Calculated properties

Compound; Symmetry; System; Functional; Remark; Relative energy vs. Fmm2 ordering [meV/atom]
ordered In₀.₇₅Al₀.₂₅P₀.₅Sb₀.₅; Pm, no. 6; -; r²SCAN; -; 13.02
ordered Cd₀.₅Zn₀.₅Se₀.₂₅Te₀.₇₅; Fmm2, no. 42; C2-ordered; PET-OMat-S+D3(BJ) (machine-learned potential); -; 0.175
Rh₂CuNiAl₂; Cmcm, no. 63; -; DFT-LDA; doubtful: it includes the strain energy of another functional's geometry; -14.57
AgHg₂InSe₂S₂; Pc, no. 7; -; GGA-PBEsol; -; -2.036